Computed values

DFT (r2SCAN) gives a neutral P-on-Al antisite (site 5 of 5) in Al5InP2Sb4 (P1) (36-atom host supercell, chemical potentials taken from the elemental phases) a ΔEf of 2.26 eV.

DFT (r2SCAN) gives a neutral missing Ti atom (site 2 of 3) in In6Ti5 (Immm) (supercell of 33 atoms, under titanium-rich conditions) a ΔEf of -0.62 eV.

DFT (r2SCAN) gives a neutral missing Se atom (site 3 of 5) in Cd4Mg2SSe5 (Pm) (48-atom host supercell, chemical potentials taken from the elemental phases) a ΔEf of 3.15 eV.

DFT (LDA) gives a neutral missing N atom in AlB3N4 (P-43m) (64-atom host supercell, chemical potentials taken from the elemental phases) (remark: doubtful: it includes the strain energy of another functional's geometry) a ΔEf of 5.90 eV.

DFT-PBEsol predicts that a neutral missing C atom (next to 6 V) in V2Zr3C5 (R-3m) (40-atom host supercell, chemical potentials taken from the elemental phases) has a ΔEf of -0.40 eV.

DFT (r2SCAN) gives a neutral missing Cr atom (14-fold site) in Cr5Mo4 (I4/mmm) (supercell of 27 atoms, under molybdenum-rich conditions) a ΔEf of 2.80 eV.

r2SCAN+SOC gives neutral interstitial Ba in PdBaP (P-6m2) (24-atom host supercell, chemical potentials taken from the elemental phases) (remark: doubtful: it includes the strain energy of another functional's geometry) a ΔEf of 2.49 eV.

r2SCAN+rVV10 predicts that a neutral missing Cl atom (5-fold site) in TaRb2SCl5 (I4mm) (36-atom host supercell, chemical potentials taken from the elemental phases) has a ΔEf of 2.97 eV.

rev-vdW-DF2 predicts that a neutral Ge vacancy in LaAgAl4Ge2 (R-3m) (32-atom cell, from the pure elements) (remark: doubtful: it includes the strain energy of another functional's geometry) has a ΔEf of 1.46 eV.

SevenNet-0 (machine-learned potential) predicts that a neutral missing O atom in YSr2AsO6 (R-3) (30-atom host supercell, chemical potentials taken from the elemental phases) has a ΔEf of 4.19 eV.

DFT (r2SCAN) predicts that a neutral Rh vacancy (12-fold site) in Ti5MnRh6 (P2/m) (24-atom cell, from the pure elements) has a ΔEf of 2.27 eV.

r2SCAN-L predicts that a neutral missing Zr atom in ZrHf2C3 (C2/m) (24-atom host supercell, chemical potentials taken from the elemental phases) (remark: doubtful: it includes the strain energy of another functional's geometry) has a ΔEf of 9.20 eV.

mBEEF gives a neutral missing Zn atom (next to 3 S and 1 Se) in ordered Hg0.5Zn0.5S0.75Se0.25 (Pm) (32-atom host supercell, chemical potentials taken from the elemental phases) (remark: doubtful: it includes the strain energy of another functional's geometry) a ΔEf of 3.59 eV.

TM predicts that neutral interstitial Ca in PtRhCa6 (Amm2) (24-atom host supercell, chemical potentials taken from the elemental phases) (remark: doubtful: it includes the strain energy of another functional's geometry) has a ΔEf of 2.10 eV.

r2SCAN+rVV10 predicts that a neutral Ni vacancy in Hf2ZrNi4Si4 (C2/m) (33-atom cell, from the pure elements) (remark: doubtful: it includes the strain energy of another functional's geometry) has a ΔEf of 2.22 eV.

DFT-PBEsol predicts that a neutral Al vacancy in MoPd6Al (P4/mmm) (32-atom cell, from the pure elements) has a ΔEf of 2.90 eV.

PET-OMat-S (machine-learned potential) predicts that neutral interstitial Mg in HgCd3Mg2Te6 (P-4m2) (24-atom host supercell, chemical potentials taken from the elemental phases) has a ΔEf of -0.30 eV.

r2SCAN+SOC predicts that a neutral missing La atom in Sn3CuRh4La2 (P-4m2) (30-atom host supercell, chemical potentials taken from the elemental phases) (remark: doubtful: it includes the strain energy of another functional's geometry) has a ΔEf of 4.19 eV.

DFT-PBEsol gives a neutral missing Si atom (next to 2 C) in Si3C (Cmcm) (supercell of 32 atoms, under carbon-rich conditions) a ΔEf of 3.30 eV.

DFT-PBEsol gives a neutral missing Te atom (site 3 of 3) in Cd2MgTe3 (P2_1) (24-atom host supercell, chemical potentials taken from the elemental phases) a ΔEf of 2.81 eV.

DFT (r2SCAN) gives a neutral Nb vacancy (site 2 of 3) in Nb5W2 (I4/mmm) (35-atom cell, W-rich) a ΔEf of 3.97 eV.

r2SCAN+D3(BJ)-ATM predicts that a neutral missing O atom (site 2 of 8) in SnGa2Mg3O8 (Cm) (28-atom host supercell, chemical potentials taken from the elemental phases) has a ΔEf of 5.13 eV.

r2SCAN+SOC predicts that neutral interstitial C in W3Ti2Hf3C4 (P3m1) (48-atom host supercell, chemical potentials taken from the elemental phases) (remark: doubtful: it includes the strain energy of another functional's geometry) has a ΔEf of -2.68 eV.

PET-OMat-S (machine-learned potential) gives neutral interstitial Bi in Bi2PdY6 (P31m) (27-atom host supercell, chemical potentials taken from the elemental phases) (remark: doubtful: a label or description may not fit the structure that was computed) a ΔEf of 0.35 eV.

DFT (r2SCAN) gives a neutral V-on-Al antisite in VCuAl (I4mm) (27-atom cell, from the pure elements) a ΔEf of 0.94 eV.

DFT (r2SCAN) predicts that neutral interstitial S in CuSbSnS4 (Imma) (28-atom host supercell, chemical potentials taken from the elemental phases) has a ΔEf of 1.13 eV.

hybrid DFT (HSE06) predicts that neutral interstitial Al in Al7P2As3Sb2 (R3m) (56-atom host supercell, chemical potentials taken from the elemental phases) (remark: doubtful: it includes the strain energy of another functional's geometry) has a ΔEf of 3.29 eV.

hybrid DFT (HSE06) predicts that a neutral missing Pd atom (site 2 of 4) in Pd9HfMg2 (P4/mmm) (48-atom host supercell, chemical potentials taken from the elemental phases) (remark: doubtful: it includes the strain energy of another functional's geometry) has a ΔEf of 1.35 eV.

r2SCAN+rVV10 predicts that a neutral Rb vacancy in RbNiC2N2Br (I4/mmm) (28-atom cell, from the pure elements) has a ΔEf of 4.25 eV.

PET-OMat-S (machine-learned potential) predicts that a neutral H interstitial in Co9B2Ge4 (I-42m) (30-atom cell, from the pure elements) has a ΔEf of 0.26 eV.

DFT (r2SCAN) gives a neutral missing Ni atom (11-fold site) in Ni5GeSi (P4/mmm) (28-atom host supercell, chemical potentials taken from the elemental phases) a ΔEf of 1.26 eV.

SOGGA11 gives a neutral missing Ga atom (site 6 of 7) in Ga7P6Sb (R3m) (42-atom host supercell, chemical potentials taken from the elemental phases) (remark: doubtful: it includes the strain energy of another functional's geometry) a ΔEf of 3.68 eV.